Calculated properties

Compound	System	Method	Remark	H(298 K) − ΣH(free reactants, 298 K) [kJ mol⁻¹]
the reactant complex of the gas-phase abstraction Ru(CH2CHCHCH2)(PhEt) + O → Ru(cyclo[C(CHCH3)CHCHCHCHCH])(CH2CHCHCH2) + OH	triplet; PhEt: ethylbenzene	PW6B95-D3(BJ)//ωB97X-D3(BJ)	not checked against measurements	-205.8
intermediate of the gas-phase ligand exchange Ir(EtCp)(CO)2 + AlCl3 → IrCl(CO)2 + Al(EtCp)Cl2	S = 0, new bonds formed and old bonds not yet broken	r2SCAN-D4//ωB97X-D3(BJ)	not checked against measurements	-27.4
pre-reactive complex for the oxidative addition reaction RhCl(CO) + SiHCl₃ → RhH(SiCl₃)Cl(CO) in the gas phase	triplet state	r2SCAN-D4//ωB97X-D3(BJ)	not checked against measurements	-46.4
HfHCl₃···GeH₃Cl product complex formed by gas-phase ligand exchange between HfCl₄ and GeH₄	singlet spin state	r2SCAN-D4//ωB97X-D3(BJ)	not checked against measurements	110.2
Ta(CH₃)F₄···Ga(CH₃)₂F product complex formed by gas-phase ligand exchange between TaF₅ and Ga(CH₃)₃	singlet spin state	ωB97M-V//ωB97X-D3(BJ)	not checked against measurements	-99.4
the product complex of the gas-phase ligand exchange VCl4 + Al(C2H5)3 → V(C2H5)Cl3 + Al(C2H5)2Cl	doublet	ωB97M-V//ωB97X-D3(BJ)	not checked against measurements	-164.4
the reactant complex of the gas-phase abstraction Cu(dmap)2 + CH3 → Cu(CH3N(CH3)CHCH(CH3)O)(dmap) + CH4	singlet; dmap: 1-dimethylamino-2-propoxide	r2SCAN-D4//ωB97X-D3(BJ)	not checked against measurements	-55.3
precursor complex for gas-phase protolysis, Zr(N(CH₃)₂)4 + CH₃OH → Zr(N(CH₃)₂)3(CH₃O) + HN(CH₃)₂	singlet spin state	ωB97M-V//ωB97X-D3(BJ)	not checked against measurements	-46.0
reactant complex of the gas-phase oxidative addition Rh(EtCp) + SiHCl3 → RhH(SiCl3)(EtCp)	triplet state	r2SCAN-D4//ωB97X-D3(BJ)	not checked against measurements	-97.5
reactant complex of the gas-phase abstraction Cu(iPr-amd) + NH2 → Cu(CH3CH(CH3)NC(CH3)NC(CH3)CH3) + NH3	doublet; iPr-amd: N,N'-diisopropylacetamidinate	PW6B95-D3(BJ)//ωB97X-D3(BJ)	not checked against measurements	-202.6
product complex of the gas-phase ligand exchange CoCl2 + Al(N(CH3)2)3 → Co(N(CH3)2)Cl + Al(N(CH3)2)2Cl	2S + 1 = 4	PW6B95-D3(BJ)//ωB97X-D3(BJ)	not checked against measurements	-228.2
intermediate minimum on the potential energy surface for the gas-phase ligand exchange Hf(CH₃)₂Cl₂ + Al(CH₃)₃ → Hf(CH₃)₃Cl + Al(CH₃)₂Cl	singlet, not on the pathway, new bonds present alongside those to be cleaved	PBE0-D3(BJ)//ωB97X-D3(BJ)	not checked against measurements	-54.1